Calculated properties

* NbAl3 (niobium trialuminide) (I4/mmm), K diffusing by the vacancy mechanism, on Al's site, paired with a vacancy of Al, rich limits set by the pure elements or spontaneous vacancies, ignoring other compounds: RPBE on r2SCAN geometries (remark: the same calculation in r2SCAN missed its lab check; an upper bound; diffusion in real samples may be far faster) diffusion activation energy at the equilibrium vacancy concentration under Nb-rich conditions 2.98 eV, diffusion activation energy at the equilibrium vacancy concentration under Al-rich conditions 3.54 eV
* cubic diamond (carbon), native C interstitial, charge -2, Cs symmetry, local vibrational mode: the 3rd highest of 3 found about its light atoms: DFT (r2SCAN) (remark: the structure may be metastable in r2SCAN) KE(defect C)/KE(mode) 0.44, fraction of the mode's kinetic energy on one C atom 1.44 Å from the defect C atom 0.20, fraction of the mode's kinetic energy on one C atom 1.45 Å from the defect C atom 0.18, angle of the mode eigenvector to a ⟨110⟩ axis at the defect's carbon atom 1 deg
* a-InGaZnO (In:Ga:Zn = 2:1:3), O atom (bonded to 1 In, 1 Ga and 3 Zn; 3.12 Å from the defect) at interstitial H (charge +1; as a hydroxyl; nearest metals Zn at 2.5 Å, Zn at 2.5 Å, Zn at 2.6 Å, In at 2.7 Å and In at 3.2 Å): HSE06 on r2SCAN geometries (remark: such values missed their lab check; a learned potential made the glass; includes a lasting rearrangement of the glass) NQCC C_Q for ¹⁷O 0.70 MHz
* gaseous aniline: G0W0@ωB97X-D3(BJ)//ωB97X-D3(BJ) ionization energy of occupied level 13, counted from the highest, degenerate levels grouped 19.7 eV
* formation of Mo(NH2)2I4 from MoI4 and N2H4 by gas-phase oxidative addition: r2SCAN-D4 on a saddle from the learned potential OrbMol-v2 (remark: not checked against measurements; DFT didn't confirm this saddle) zero-point-exclusive TS energy relative to the reactants at infinite separation (S = 0 path, elementary step 2 of 2) 41.0 kJ mol⁻¹
* reaction of Ga(CH3)3 with CH3CH2OH to form Ga(CH3CH2O)(CH3)2 and CH4 in the gas phase: PBE0-D3(BJ)//ωB97X-D3(BJ) (remark: the same calculation in ωB97M-V missed its lab check on activation energies) Δ‡H at 298 K (singlet PES, referenced to separated reactants) 22.9 kJ mol⁻¹
* a-InZnO (In:Zn = 1:2), O atom (bonded to 2 In and 1 Zn at 2.00 to 2.12 Å), defect-free, quenched sample 7: LAK on r2SCAN geometries (remark: such values missed their lab check; a learned potential made the glass; the sign means little, as η is near 1) NQCC C_Q for ¹⁷O 2.95 MHz
* Co (cobalt metal) (P6_3/mmc), (0001) cleavage through a layer of interstitial O, 4.78 O per nm² or 1 per 4 primitive cells of the plane, neutral cell, cut between atomic planes 1.98 Å apart: DFT (PBEsol) cohesive stress at a rigid separation of 0.25 Å 22.3 GPa, cohesive stress at a rigid separation of 0.45 Å 26.7 GPa, cohesive stress at a rigid separation of 0.65 Å 24.9 GPa, cohesive stress at a rigid separation of 0.9 Å 19.9 GPa, cohesive stress at a rigid separation of 1.4 Å 10.2 GPa, cohesive stress at a rigid separation of 2.2 Å 2.83 GPa
* aqueous Sc-N scission with the HF/H3O⁺ pair as the etchant (ScCl2(H2O)-NHSc(OH)2(H2O) cluster for ScN), 3 further explicit waters, etchant at 1 mol/L, its parts already together, a path on which the metal first binds the new group: ωB97M-V/C-PCM//B3LYP-D4 (remark: this method missed its lab check; no saddle was found, so a constrained structure stands in for it; a structure keeps a stray imaginary mode; includes the metal's uptake of water; the metal may hold too few waters; forms with a further bridge, which can be much lower, were left out) relative free energy of TS2 at 25 °C (Sc-N cleavage, separated reactants taken as zero) -162.7 kJ mol⁻¹
* interstitial hydrogen in amorphous gallium zinc oxide (Ga:Zn = 1:5), 150-atom sample no. 5: HSE06 (relaxed in HSE06) + transition-state theory with r2SCAN prefactors (remark: a learned potential made the glass; the activation energy is too high, to judge by measurements) log10 D (cm²/s) at 100 °C, E_F at the CBM, with trapping in charge state -1 -17.8
* a-InGaZnO (In:Ga:Zn = 3:2:1), O atom (of a hydroxyl; neighbours Ga at 2.02 Å (which has 5 O), In at 2.17 Å (6 O), In at 2.21 Å (6 O); H at 0.994 Å; 0.99 Å from the defect) at interstitial H (charge +1; as a hydroxyl; nearest metals Ga at 2.4 Å, Ga at 2.6 Å, Ga at 2.6 Å, In at 2.6 Å and In at 2.9 Å), 1 eV broadening, energy scale calibrated to ZnO's measured peak: r2SCAN with half a core hole (remark: not checked against measurements; a learned potential made the glass) O K-edge σ_abs at peak 1 of 4 0.90 Mb, σ_peak (O K-edge, 2nd of 4 peaks) 0.81 Mb, absolute height of the 3rd of 4 oxygen K-edge absorption peaks 1.06 Mb, O K-edge absorption cross section at the 4th of 4 peaks 1.14 Mb
* SiO2 on Si0.75Ge0.25(001) strained to Si, Si atom (bonded to 4 Si at 2.34 to 2.63 Å; 2.1 Å from the defect's centre; 3.5 Å into the Si0.75Ge0.25 from the interface) at a Ge vacancy (charge 0; 2.1 Å into the Si0.75Ge0.25 from the interface) in a stack: r2SCAN ΔSCF on HSE06 geometries (remark: atoms' shifts narrowly missed their lab check; one small model of the interface; the alloy is an ordered stand-in; the frozen core made Si's shifts 12% too large in test molecules) Si 2p core-level shift relative to the same atom in the defect-free structure -0.47 eV
* alpha-aluminum(III) oxide, complex formed by interstitial H and a Zn atom occupying an Al lattice site, charge -1, spin 1/2, about C3 symmetry, nucleus: O with 4 Al at 1.82 to 2.03 Å, 4.27 Å from the atom with the most spin, mean of 3 alike: r2SCAN on HSE06 geometries (remark: this charge is never the stable one; in a test radical the isotropic part was over 25% off the all-electron value) ¹⁷O isotropic hyperfine coupling constant -2.44 MHz, electron–nuclear dipolar coupling constant T for ¹⁷O (A∥ = A_iso + 2T) -0.49 MHz
* substitutional N on the O site in amorphous Ga-Zn-O (Ga:Zn = 1:2), charge -1, as a nitride ion, with N bonded to Ga at 1.87 Å, Ga at 1.90 Å, Zn at 1.98 Å, Zn at 2.01 Å: DFT (r2SCAN) (remark: a learned potential made the glass) highest harmonic vibrational frequency of the defect atoms (host fixed) 696 cm-1, AIM charge q(N) of that atom -1.60 e
* initially bare Cu(100), after adsorbing 1.0 F per nm², reaction HF(g) → F(surface) + 1/2 H2(g), 1.01 nm² cell: RPBE//r2SCAN+rVV10 (remark: r2SCAN+rVV10 missed its lab check) ΔE_r averaged over coverage from 0 to this value 0.03 eV
* the reaction AlHI* → AlI* + H* on Al-terminated Ni2Al3(10-11): r2SCAN+rVV10//rev-vdW-DF2 (remark: this method puts whole depositions too far uphill) Δ_rE for separately adsorbed species -0.21 eV
* F adsorbed on clean W(100), coverage 2.5 nm⁻², removal of one surface atom as WF(g), 0.80 nm² cell: rev-vdW-DF2//r2SCAN+rVV10 (remark: not checked against measurements; an upper bound; r2SCAN+rVV10's magnetism here may be an artefact) E_removal (easiest site found, any ligands from the surface) 8.87 eV
* beta-trisilicon tetranitride (P6_3/m), Tc atom occupying a Si lattice site, net spin 2 μB at charge -5 and 1 μB at charge -6: DFT (r2SCAN) (remark: an unsure charge correction; such barriers missed their lab check, and real ones can be far lower) classical barrier to electron trapping by the defect in charge state -5, from configuration-coordinate curves 0.15 eV, E_b (Marcus), electron capture, q = -5 0.15 eV
* F-Si(110) surface with each top Si atom singly terminated, etch step F2(g) → F (on the site's own Si and its neighbour Si) + F (on the site's own Si), with the surface's Si-Si parted (the first reaction of F2 near the Si-Si back bond of (*Si)(*SiF)SiF2; once the site has reacted with 1 F2), 1.25 nm² cell: HSE06-D3(BJ)//r2SCAN+rVV10 (remark: not checked against measurements) binding energy of the reactant to the surface (negative if bound) -0.05 eV, relative energy of the product (separated reactants = 0) -6.92 eV
* pristine (010) facet of Pnma NiSi (smallest lattice constant b), C atom (bonded to 2 H and 2 C) of intact adsorbed CpH, coverage 0.89 per nm²: RPBE ΔSCF on r2SCAN+rVV10 geometries (remark: its lab check passed, but had no case like this; the thin slab distorts; the surface is metastable, as it has a lower form) C 1s core-level binding energy (CLBE, Fermi-level reference, aligned to one measured peak) 284.49 eV
* the reaction SiH4* → SiH3* + H* on Si-terminated C54-TiSi2(111) precovered with 15.4 F per nm², 1.36 nm² cell: harmonic transition-state theory on r2SCAN+rVV10//rev-vdW-DF2 (remark: the same calculation in rev-vdW-DF2 missed its lab check on clean surfaces' barriers; the layer has a lower arrangement that the search missed; the surface itself rearranges; counts from the reactant's rearranged layer; may include a further rebuilding of the surface; the barrier may be too low, as DFT didn't follow the whole path) log₁₀ of the reaction probability per gas-surface collision at 300 °C, without blocking by the layer -12.6
* the aqueous cleavage of the Si-O bond of Si(CH=CH2)(CH3)2-OSiH3 (a cluster model of a silylated oxide or low-k film) by HF with H3O⁺, 3 further explicit waters, etchant at 1 mol/L, its parts already together, direct path with no adduct: ωB97M-V/C-PCM//B3LYP-D4 (remark: this method missed its lab check; the change with temperature is unreliable) log10 of the reaction rate per bond in 1/s from the Eyring equation at 80 °C with the preassociated etchant complex at 1 M -0.9
* MgO (magnesium monoxide) (Fm-3m), complex formed by the Mg vacancy and a Ti atom occupying a Mg lattice site, charge -2, spin 1, about C2v symmetry, nucleus: O with 6 Mg at 2.09 to 2.11 Å, 4.65 Å from the atom with the most spin, mean of 4 alike: PBEsol on HSE06 geometries ¹⁷O isotropic hyperfine coupling constant -1.64 MHz, electron–nuclear dipolar coupling constant T for ¹⁷O (A∥ = A_iso + 2T) -0.13 MHz, nuclear quadrupole coupling constant of ¹⁷O -0.09 MHz, spin density integrated over the atom's Voronoi cell 0.001 electrons
* the transition state of the gas-phase ligand exchange NiH(tmeda)Cl + AlH3 → NiH2(tmeda) + AlH2Cl, singlet path, step 2 of 2; tmeda: tetramethylethylenediamine: ωB97X-D3(BJ) Ni–Cl distance (bond broken in the reaction) 2.44 Å, Mayer bond order of the reaction's scissile Ni–Cl bond 0.30, Al–H distance (bond broken in the reaction) 1.73 Å, Mayer bond order of the reaction's scissile Al–H bond 0.42, Ni–H separation for the bond created by the reaction 1.52 Å, bond order (Mayer) of the Ni–H bond formed on going from reactants to products 0.51
* Sn–O bond cleavage in Sn(OH)-OSnOH (a cluster model of SnO) by F⁻ in aqueous solution, 3 further explicit waters, etchant at 1 mol/L, a path on which the metal first binds the new group: r2SCAN-D4/SMD//B3LYP-D4 (remark: this method missed its lab check; the metal has fewer neighbors than in many solids, so may react far more easily than its film; the metal may hold too few waters; ωB97M-V's barriers on metals are below measured ones; forms with a further bridge, which can be much lower, were left out) ΔG‡(25 °C, largest rise from reactants or any earlier minimum) 23.9 kJ mol⁻¹, common logarithm of the transition-state theory (TST) rate per bond per second in 1 molar etchant at 25 °C 8.6
* amorphous In-Zn oxide (In:Zn = 5:1), 12 O atoms (those within 4 Å of the defect) at interstitial H (charge -1; as H on metal; nearest metals In at 1.8 Å, In at 2.2 Å, In at 2.8 Å, In at 3.0 Å and In at 3.3 Å): DFT (r2SCAN) (remark: not checked against measurements; a learned potential made the glass; the structure isn't a minimum in HSE06; usually not the lowest form at this charge; without the cell's charged background, about 0.2 eV higher per unit of positive charge) average initial-state O 1s core-level binding energy shift relative to the same atoms in the defect-free structure -0.11 eV
* gaseous CuCp(NCMe), name: (acetonitrile)(cyclopentadienyl)copper: binary-encounter-Bethe (BEB) theory on G0W0 levels//ωB97X-D3(BJ) (remark: not checked against measurements) total electron impact ionisation cross-section at 8 eV 0.418 Å², total electron impact ionisation cross-section at 10 eV 1.30 Å², total electron impact ionisation cross-section at 12 eV 2.28 Å², total electron impact ionisation cross-section at 15 eV 4.67 Å², total electron impact ionisation cross-section at 20 eV 9.10 Å², total electron impact ionisation cross-section at 30 eV 15.9 Å²
* amorphous In-Zn oxide (In:Zn = 2:1), Zn atom (bonded to 5 O; to 4 O without the defect; 3.90 Å from the defect) at an O vacancy (charge +2; the missing O was bonded to 4 In; nearest metals In at 2.4 Å, In at 2.4 Å, In at 2.7 Å, In at 2.9 Å and Zn at 3.6 Å): DFT (r2SCAN) (remark: not checked against measurements; a learned potential made the glass; without the cell's charged background, about 0.2 eV higher per unit of positive charge; with the core hole its sign may differ) initial-state Zn 1s binding energy relative to the average for zinc in the defect-free film 0.18 eV, initial-state Zn 1s core-level binding energy shift relative to the same atom in the defect-free structure 0.01 eV
* α-cristobalite SiO2(101) with 4.9 single silanols per nm², band of the Si-O stretch of OH bonded to Si (mixed with the bend of OH bonded to Si; motion of the slab's own bonds; the higher in wavenumber of 2 such; one mode per cell) at the reacting site before the step O-H* + Ir(MeCp)(chd) → O-Ir(chd)* + MeCpH (chd = 1,3-cyclohexadiene), 1.6 nm² cell: r2SCAN+rVV10 (remark: such values missed their lab check in r2SCAN+rVV10) vibrational frequency in the harmonic approximation 954 cm-1
* saturated AlN(10-10) with one Al–NH2 bond per topmost Al and one N–H bond per topmost N, band of the rock of NH2 bonded to Hf (the lower in wavenumber of 2 such; 2 modes per cell) at the reacting site before the step N-H* + N-Hf(NH2)3* → (N)2Hf(NH2)2* + NH3 (earlier: HfCl4 binds at N-H and loses Cl as HCl, then NH3 replaces the grafted group's Cl with NH2, releasing HCl (three times)), 0.9 nm² cell: r2SCAN+rVV10 (remark: less sure, as it couples to atoms that were held) harmonic vibrational frequency (intensity-weighted average) 503 cm-1
* beta-gallium sesquioxide, complex formed by the O vacancy and a Sn atom occupying a Ga lattice site, on the Ga site with 6 O neighbours at a mean 2.00 Å and the O site with 4 Ga neighbours at a mean 2.01 Å, net spin 1 μB at charge +2 and 0 μB at charge +1, in a metastable form at charge +2 and +1: DD-r2SCAN (remark: one charge is never the lowest (negative U); the pair isn't bound at some charges; the host also self-traps holes; such values missed their lab check) vertical optical emission energy, defect to valence band, charge +1 before capture 1.89 eV, Franck-Condon photoionization energy for hole release from charge +2 4.53 eV
* gas-phase dissociative electron attachment e⁻ + Mn(MeCp)(CO) → Mn(CO)⁻ + MeCp: CCSD(T)//ωB97X-D3(BJ) (remark: not checked against measurements; spin-contaminated) thermochemical onset at 0 K 2.79 eV